{"compound": "a single Mo adatom on Cu(111) with Bi in a quarter of its top layer", "method": "transition-state theory on RPBE with r2SCAN+rVV10's prefactor", "remark": "not checked against measurements; the adatom is metastable, as it's lower once it enters or rearranges the surface; functionals disagree on its spin; the added element's arrangement is assumed", "hopping rate per path in the easiest direction at 25 °C [s⁻¹]": 28000, "hopping rate per path in the easiest direction at 100 °C [s⁻¹]": 1.1e+06, "hopping rate per path in the easiest direction at 250 °C [s⁻¹]": 6.9e+07, "hopping rate per path in the easiest direction at 400 °C [s⁻¹]": 6.9e+08}